Relaxed structures from a DFT study of the aqueous cleavage of the Si-O bond of SiF3-OZr(OH)3 (a cluster model of a silicate of Zr) by water; 3 further explicit waters

They can include metastable forms and fragments. Learned potentials proposed many of the starting structures.

The reactants' complex (3 F, 11 H, 8 O, 1 Si and 1 Zr atoms, singlet), relaxed in B3LYP-D4 in a continuum of water:
24
pbc="F F F"
O -2.097 1.493 1.741
Zr -0.838 1.242 0.222
O 0.842 1.12 1.831
O -0.509 3.198 -0.088
O 0.794 0.682 -0.997
Si 1.8 -0.206 -1.78
F 2.743 -1.114 -0.855
F 2.82 0.618 -2.694
F 1.119 -1.252 -2.784
O -0.866 -1.046 0.69
O -2.163 0.787 -1.262
O -1.752 -1.859 -1.757
O 1.613 -1.482 1.808
H -2.381 1.126 2.587
H 0.585 1.403 2.723
H 0.113 3.569 -0.729
H -0.029 -1.41 1.057
H -1.092 -1.561 -0.125
H -1.006 -1.937 -2.372
H -3.108 0.978 -1.169
H 1.821 -2.004 2.599
H -1.965 -0.89 -1.741
H 1.24 0.218 1.931
H 2.317 -1.673 1.167

The products' complex (3 F, 11 H, 8 O, 1 Si and 1 Zr atoms, singlet), relaxed in B3LYP-D4 in a continuum of water:
24
pbc="F F F"
O -1.534 0.362 -2.966
Zr -1.789 0.371 -0.986
O -0.127 -1.195 -1.053
O -0.029 1.708 -0.456
O -3.316 -0.904 -0.836
Si 2.394 -0.459 1.477
F 0.923 -0.03 2.25
F 3.868 -0.877 0.746
F 3.118 -0.468 2.941
O -2.824 2.069 -0.807
O -1.509 -0.111 1.226
O 2.29 0.966 0.603
O 1.637 -1.841 0.904
H -1.03 -0.247 -3.523
H 0.454 -1.461 -0.294
H 0.84 1.419 -0.058
H -2.511 2.983 -0.777
H -3.744 -1.284 -0.057
H -0.607 -0.081 1.629
H 2.229 -2.45 0.437
H 3.018 1.11 -0.021
H -0.223 2.587 -0.095
H 0.416 -1.259 -1.854
H -1.943 -0.908 1.57

An intermediate (3 F, 11 H, 8 O, 1 Si and 1 Zr atoms, singlet), relaxed in B3LYP-D4 in a continuum of water:
24
pbc="F F F"
O 2.669 -1.774 0.436
Zr 0.942 -0.851 0.763
O 1.469 1.046 -0.421
O 0.134 -2.117 2.081
O -0.046 -1.263 -0.896
Si -0.963 -0.892 -2.199
F -1.93 -2.293 -2.063
F -0.057 0.579 -2.495
F -0.462 -1.408 -3.675
O -0.572 0.641 1.566
O 2.146 0.32 2.352
O -2.32 0.092 -2.064
O -1.982 2.018 -0.16
H 3.515 -1.84 0.898
H 0.932 1.07 -1.252
H -0.761 -2.112 2.449
H -2.137 1.386 -0.906
H -1.193 0.325 2.24
H 1.803 1.171 2.672
H -1.471 2.747 -0.546
H 3.102 0.437 2.228
H -3.138 -0.402 -1.905
H 1.423 1.924 -0.012
H -1.103 1.197 0.911

An intermediate (3 F, 11 H, 8 O, 1 Si and 1 Zr atoms, singlet), relaxed in B3LYP-D4 in a continuum of water:
24
pbc="F F F"
O 0.639 -2.983 -0.369
Zr -0.496 -1.461 0.128
O -1.029 -0.62 -1.812
O 0.228 -1.824 2.237
O 1.072 0.016 -0.166
Si 1.343 1.795 -0.653
F 2.559 1.887 0.546
F 2.495 1.213 -1.768
F 1.646 3.403 -1.12
O -2.288 -2.274 0.243
O -1.286 0.328 1.21
O 0.066 1.611 -1.872
O 0.117 2.296 0.53
H 1.537 -3.328 -0.282
H -1.953 -0.613 -2.103
H -0.189 -1.388 2.998
H -3.213 -1.994 0.246
H 1.923 -0.445 -0.225
H -0.767 1.2 0.983
H -0.585 2.325 -1.834
H -2.237 0.51 1.167
H 0.519 -2.704 2.529
H -0.619 0.347 -1.922
H 0.518 2.702 1.312

An intermediate (3 F, 11 H, 8 O, 1 Si and 1 Zr atoms, singlet), relaxed in B3LYP-D4 in a continuum of water:
24
pbc="F F F"
O 3.311 0.417 0.424
Zr 1.421 -0.12 0.684
O 1.78 -2.302 -0.024
O 1.203 0.006 -1.558
O -0.739 -0.614 0.359
Si -2.243 0.013 -0.416
F -3.61 0.746 -1.078
F -3.046 -0.185 1.069
F -2.702 -1.526 -0.916
O 1.449 -0.932 2.485
O 0.657 1.75 1.03
O -1.294 0.348 -1.83
O -1.766 1.78 0.234
H 3.818 0.841 -0.281
H 1.522 -2.541 -0.929
H 0.224 0.189 -1.795
H 1.365 -1.794 2.913
H -0.984 -1.251 1.048
H -0.799 1.851 0.573
H -1.643 1.057 -2.386
H 1.179 2.554 0.892
H 1.749 0.668 -2.009
H 1.485 -3.03 0.546
H -2.336 2.073 0.963

An intermediate (3 F, 11 H, 8 O, 1 Si and 1 Zr atoms, singlet), relaxed in B3LYP-D4 in a continuum of water:
24
pbc="F F F"
O 1.238 -1.779 2.104
Zr -0.109 -0.338 1.819
O 1.567 0.811 0.803
O 0.004 0.715 3.497
O -0.254 -1.23 -0.377
Si -0.719 -0.984 -1.992
F -2.049 -1.746 -2.553
F -1.708 0.307 -1.476
F 0.241 -2.297 -2.47
O -1.174 1.418 0.818
O -1.806 -1.295 2.192
O 1.223 2.118 -1.46
O 0.108 0.081 -2.971
H 2.184 -1.827 1.908
H 1.423 1.327 -0.051
H 0.73 1.237 3.866
H -1.938 1.765 1.306
H 0.35 -1.989 -0.305
H -2.419 -1.805 1.646
H -1.493 1.179 -0.084
H 0.575 2.833 -1.355
H 0.799 1.474 -2.075
H 2.412 0.345 0.705
H 0.817 -0.322 -3.495

The reactants' complex (3 F, 11 H, 8 O, 1 Si and 1 Zr atoms, singlet), relaxed in B3LYP-D4 in a continuum of water:
24
pbc="F F F"
O -2.73 1.538 -0.226
Zr -1.089 0.773 0.64
O -1.759 -1.113 0.992
O -0.015 2.821 0.122
O 0.881 0.081 0.868
Si 2.425 0.007 0.681
F 2.968 0.622 -0.69
F 3.016 -1.476 0.735
F 3.238 0.797 1.811
O -1.305 1.59 2.452
O -0.473 0.447 -1.546
O -0.175 -3.119 0.113
O 0.971 -1.72 -1.9
H -3.016 1.647 -1.142
H 0.463 -3.314 0.816
H 0.617 3.161 0.776
H -1.329 2.515 2.732
H 0.448 2.854 -0.731
H -1.164 0.512 -2.222
H -0.761 -2.406 0.486
H 0.59 -2.31 -1.195
H 0.073 -0.373 -1.753
H -2.695 -1.348 0.917
H 0.822 -2.185 -2.737
